First-principles data

Calculations on Mg substituting for Al at the Σ3 (111)[1-10] symmetric tilt grain boundary in CsCl-type IrAl (substituting on the most compressed Al site, one solute atom per 0.62 nm²) with r2SCAN (remark: not checked against measurements) yield a segregation energy from a substitutional site in bulk IrAl (negative if bound) of 0.55 eV.
With r2SCAN, we obtain for Cu substituting for Ir at the metastable form of the coincidence interface of IrAl(110) with O-terminated α-quartz SiO2(0001) (one solute atom per 1.27 nm², matched at 10:6 surface cells, rotated by 0°, SiO2 strained by 1.4% and -0.6%) (remark: not checked against measurements; an idealized interface, with no sites tried inside the SiO2; the partner has distorted; the clean interface may be only metastable; the host has moments that may be an artifact) a segregation energy from a substitutional site in bulk IrAl (negative if bound) (most stable site) of -2.21 eV.
Calculations on Mn substituting for Al at the coincidence interface of IrAl(110) with Ta-terminated WC-type TaN(0001) (one solute atom per 1.14 nm², matched at 9:16 surface cells, rotated by 5.9°, TaN strained by -0.4% and -4.2%) with RPBE (remark: not checked against measurements; an idealized interface, with no sites tried inside the TaN) yield a segregation energy from a substitutional site in bulk IrAl (negative if bound) (most stable site) of 0.02 eV.